First-principles data

V4Ta2Ge3C3 (C2/c, monoclinic) by r²SCAN -> V_zz at the Ta nucleus -2.15 ×10²¹ V/m², EFG asymmetry parameter η at the Ta site 0.09, magnitude of e²qQ/h at the Ta site 165 MHz, highest-frequency Ta NQR line 35.3 MHz